- gaseous Ti(O)H, name: hydridooxotitanium: ωB97M-V without VV10//ωB97X-D3(BJ) (remark: not checked against measurements) mean static electronic polarizability 6.98 Å³
- amorphous 2:2:1 indium-gallium-zinc oxide, H atom (of a hydroxyl; nearest O at 0.978 and 1.95 Å; its O has Zn at 2.02 Å (which has 4 O), In at 2.12 Å (5 O)) at interstitial H (charge +1; as a hydroxyl; nearest metals Zn at 2.4 Å, In at 2.4 Å, Zn at 2.6 Å, Ga at 2.7 Å and Zn at 2.9 Å): r2SCAN (remark: such values missed their lab check, which had only other elements; a learned potential made the glass) quadrupole coupling C_Q of ²H 0.254 MHz, field-gradient asymmetry η 0.12
- NiPd2Te2 (space group Ibam, no. 72), r2SCAN structure, axes c < a < b: r2SCAN ballistic conductance per area (across the (111) plane) 0.426 ×10¹⁵ S/m²
- PH3 on freestanding 1L-WS2, coverage 0.72 per nm², intact: RPBE-D3//r²SCAN+rVV10 (remark: not checked against measurements) adsorption energy (negative if bound) -0.21 eV
- 4H-SiC (space group P63mc, no. 186), substitutional B on the C site, on the quasi-cubic site of C, net spin 1 μB at charge 0 and 0 μB at charge -1: HISS (remark: from an extrapolated curve; such barriers missed their lab check, and real ones can be far lower) classical capture barrier from the configuration-coordinate curves (hole capture at charge -1) 0.10 eV
- methylated amorphous SiO2 with 2.8 × 10¹⁴ Si-CH3/cm² and 1.4 × 10¹⁴ OH/cm² (SiOCH model), reaction O-[C4H12NSi]* + HfCl4 → O-HfCl3* + [C4H12NSi]Cl at a full inhibitor layer of bis(dimethylamino)dimethylsilane (bound by SiMe2(NMe2)2 + H* → SiC4H12N* + C2H7N; 0.7 per nm²), 1.45 nm² cell, gas at 10 Pa: transition-state theory on ωB97M-V//r²SCAN+rVV10 (remark: not checked against measurements; one patch of a glass that a learned potential made; the slab may have a lower form; with estimated vibrations) log10 of the net rate per site in s⁻¹, ignoring competing reactions (150 °C) -14.1, log10 of the net rate per site in s⁻¹, ignoring competing reactions (250 °C) -11.4, log10 of the net rate per site in s⁻¹, ignoring competing reactions (350 °C) -9.5
- atomic S on the β-Si3N4(0001) surface carrying 6.0 NH2 and 6.0 NH per nm², coverage 0.67 per nm²: ωB97M-V//r²SCAN+rVV10 (remark: not checked against measurements; at best metastable, as a reacted form is lower in r2SCAN+rVV10) adsorption energy (negative if bound) -1.93 eV
- monoclinic (P21/c) ZrO2 with N on 3.12% of the anion sites and compensating vacancies on 1.56% of the O sites, clamped to the polar phase's (111) plane at +2% biaxial strain, in its own lowest orientation, Zr32O61N2 cell: r²SCAN+rVV10 mean Born effective charge of Zr 5.28 e, mean Born effective charge of N -3.21 e, mean Born effective charge of O -2.67 e
- amorphous InZnO_x (In/Zn = 5/1), O atom (bonded to 4 In; to 3 In without the defect; 2.35 Å from the defect) at interstitial H (charge -1; as H on metal; nearest metals In at 1.9 Å, In at 1.9 Å, In at 2.1 Å, In at 3.0 Å and In at 3.2 Å): r2SCAN (remark: such values missed their lab check; a learned potential made the glass; usually not the lowest form at this charge) quadrupole coupling C_Q of ¹⁷O 1.00 MHz, field-gradient asymmetry η 0.24
- a single Cu adatom on fcc Co(100): RPBE (remark: the same calculation in r2SCAN+rVV10 missed its lab check on metal adatoms) adsorption energy from the free atom (negative if bound) -2.673 eV
- interstitial H in amorphous In-Zn oxide (In:Zn = 2:1), mean over 9 sites with 2 In around the site: HSE06 (remark: a learned potential made the glass; not checked against measurements; in r2SCAN it would probably ionise first at some sites; a larger cell would probably lower r2SCAN's barrier at some sites) lowest single-hop barrier (charge -1, H moves among the metals) 0.98 eV
- TaSi2 (space group P6222, no. 180), vacancy-mediated migration of Cu, on Si's site, paired with a vacancy of Si: RPBE on r²SCAN geometries (remark: the same calculation in r2SCAN missed its lab check) activation energy of diffusion at a fixed vacancy concentration 1.07 eV